When HfAuAl (F-43m) ((001) in-plane biaxial strain of -0.5%) is calculated with GGA-PBEsol, the energy relative to the unstrained cell is 0.684 meV/atom and the mean in-plane stress, positive in tension is -1.007 GPa. We ran r²SCAN on Fr2LuAgBr6 (Fm-3m) (uniaxial strain ∥ [110]: +0.75%) and found that its energy relative to the unstrained cell is 0.162 meV/atom and its uniaxial stress, positive in tension is 0.190 GPa. We ran EAM (force field) on Ti2AgAl3 (Cmmm) (under biaxial strain of +1.5% in the (010) plane, other dimensions fixed) (remark: doubtful: it relaxed to a cell whose proportions differ from the given one's by over 8%) and found that its energy relative to the unstrained cell is 3.291 meV/atom and its mean in-plane stress, positive in tension is 1.948 GPa. When FrCdCl3 (Pm-3m) ([110]–[001] shear strain: +0.75%) is calculated with PBEsol+D3(BJ)+SOC, the energy relative to the unstrained cell is 0.076 meV/atom and the shear stress is 0.117 GPa.